DFT results

Q: What does r²SCAN give for the (100) face of ZrCuSi2 (P4/nmm) (3.7 Å slab)?
A: The average DOS within approximately ±0.2 eV of the Fermi level is 0.623 states/eV per atom.

Task: estimate the PBE result for the (010) surface of VCrH (Cm) (7.2 Å film) (remark: doubtful).
Answer: average DOS within approximately ±0.2 eV of the Fermi level 0.789 states/eV per atom

Q: What does r²SCAN give for the (100) surface of Cu3SbSe4 (I-42m) (11.3 Å film) (remark: doubtful: the cell's symmetry or starting geometry may have kept it from a lower structure)?
A: The average DOS within approximately ±0.2 eV of the Fermi level is 0.519 states/eV per atom.

Q: What does PBE give for ScVB2 (P21/m)?
A: The average DOS within approximately ±0.2 eV of the Fermi level is 0.631 states/eV per atom.

Q: What does PBEsol give for the (100) face of PtPd (C2/m) (18.2 Å slab)?
A: The average DOS within approximately ±0.2 eV of the Fermi level is 2.095 states/eV per atom.

Task: estimate the PBEsol result for NiAl7 (P-6m2).
Answer: average DOS within approximately ±0.2 eV of the Fermi level 0.396 states/eV per atom

Q: What does PW91 give for PtSn4 (Ccce)?
A: The average DOS within approximately ±0.2 eV of the Fermi level is 0.331 states/eV per atom.

Task: estimate the PBE result for the (111) face of L12 Fe3Ge (6.2 Å slab) (remark: doubtful).
Answer: average DOS within approximately ±0.2 eV of the Fermi level 0.614 states/eV per atom and spin polarization around the Fermi energy -31.62 %

Q: What does PBEsol give for the (11-20) face of MnTiAsSb (P3m1) (5.6 Å slab)?
A: The average DOS within approximately ±0.2 eV of the Fermi level is 0.748 states/eV per atom, the spin polarization around the Fermi energy is 21.92 % and the highest spin magnetic moment among all atomic sites is 3.618 Bohr magnetons.

Task: estimate the PBE result for the (110) face of alpha-tungsten disilicide (20.4 Å slab).
Answer: average DOS within approximately ±0.2 eV of the Fermi level 0.330 states/eV per atom

Task: estimate the LDA result for a sheet of TaWS4 (Cm) (2 layers).
Answer: average DOS within approximately ±0.2 eV of the Fermi level 0.415 states/eV per atom

Task: estimate the PBE result for MgIn (P4/mmm).
Answer: average DOS within approximately ±0.2 eV of the Fermi level 0.414 states/eV per atom and average Fermi velocity 12.65 10⁵ m/s

Q: What does PBE give for W2Ta (P-3m1)?
A: The average DOS within approximately ±0.2 eV of the Fermi level is 0.448 states/eV per atom and the average Fermi velocity is 7.172 10⁵ m/s.

Q: What does PBE give for TaVH (Cm)?
A: The average DOS within approximately ±0.2 eV of the Fermi level is 0.622 states/eV per atom and the average Fermi velocity is 4.457 10⁵ m/s.

Task: estimate the PW91 result for the (111) surface of L12 PdCu3 (Pm-3m) (8.6 Å film).
Answer: average DOS within approximately ±0.2 eV of the Fermi level 0.334 states/eV per atom

Task: estimate the PBE result for the (010) face of IrPtGe2 (Pmc2_1) (12.6 Å slab).
Answer: average DOS within approximately ±0.2 eV of the Fermi level 0.233 states/eV per atom

Q: What does LDA give for the (010) surface of CoNiSi2 (Pmc21) (17.3 Å film)?
A: The average DOS within approximately ±0.2 eV of the Fermi level is 0.415 states/eV per atom.

Task: estimate the r²SCAN result for the (001) surface of TiNbN2 (I41/amd) (10.7 Å film).
Answer: average DOS within approximately ±0.2 eV of the Fermi level 0.434 states/eV per atom

Task: estimate the WC result for the (110) face of MnZn (Pm-3m) (17.0 Å slab) (remark: not the ground state).
Answer: average DOS within approximately ±0.2 eV of the Fermi level 0.696 states/eV per atom, spin polarization around the Fermi energy -42.66 % and highest spin magnetic moment among all atomic sites 3.488 Bohr magnetons

Task: estimate the PBEsol result for TaNbN2 (Pmm2).
Answer: average DOS within approximately ±0.2 eV of the Fermi level 0.084 states/eV per atom

Q: What does PBEsol give for the (101) surface of Zr4AuP (P4/mcc) (6.2 Å film)?
A: The average DOS within approximately ±0.2 eV of the Fermi level is 1.164 states/eV per atom.

Task: estimate the r²SCAN result for the (110) face of B2 AgY (7.6 Å slab).
Answer: average DOS within approximately ±0.2 eV of the Fermi level 0.875 states/eV per atom

Task: estimate the PBEsol result for AuCu3Sn4 (P-3m1).
Answer: average DOS within approximately ±0.2 eV of the Fermi level 0.322 states/eV per atom

Task: estimate the PBE result for the (100) face of PtCuAl4 (I422) (6.1 Å slab).
Answer: average DOS within approximately ±0.2 eV of the Fermi level 0.451 states/eV per atom